| crystal | space group | functional | electron–phonon coupling constant λ | Σλ_ν/λ for the three lowest phonon branches (ν = 1–3) [%] | superconducting T_c [K] | anisotropic T_c [K] | Tc (McMillan) [K] | superconducting transition temperature from the Allen–Dynes formula [K] |
|---|---|---|---|---|---|---|---|---|
| orthorhombic Ca₄PtZn₃ | Pmm2, orthorhombic | PBEsol + SOC | 0.38 | 27 | 0.11 | 0.15 | 0.14 | 0.14 |